Computed values

| formula | space group | theory | remark | result |
|---|---|---|---|---|
| PtLi | P-6m2 | r2SCAN | - | visible light transmittance of a 10 nm film 41 % |
| Hg₅Te₄S | R3m | r²SCAN+SOC | The undoped crystal's own electrons and holes change the coefficient by 10 μV/K or more up to 10¹⁹ per cm³ at 300 K, up to 10²⁰ at 600 K and up to 10²⁰ at 900 K, and the second set's often at heavier doping and lower temperature too. Those values, of which some even have their sign reversed, hang on the gap, and on giving electrons and holes the same relaxation time. r2SCAN usually makes a gap too narrow | σc/τ (undoped, 300 K) 0.31 ×10¹⁸ per Ω m s; σc/τ (undoped, 600 K) 0.82 ×10¹⁸ per Ω m s; σc/τ (undoped, 900 K) 1.4 ×10¹⁸ per Ω m s |
| Sr8In2Si | Immm | r2SCAN | - | EFG asymmetry (In) 0.41; main component Vzz of the EFG tensor at Si -2.84 ×10²¹ V/m²; EFG asymmetry (Si) 0.79 |
| BiIn₅ | C2/m | r2SCAN | - | E_hull 54 meV/atom |